Computed values

Ti on Ni sites at the coincidence-matched interface of bilayer graphene with NiAl(110), area per solute 1.04 nm², commensurate at 9:20 surface cells, twist angle of 30°, in-plane strains of 0.8% and -1.2% in the graphene by r2SCAN+rVV10 (remark: not checked against measurements; an idealized interface, with no sites tried inside the graphene) → free-surface segregation energy (substitutional, bulk NiAl reference, solute on the NiAl fracture face, negative = binding) -1.02 eV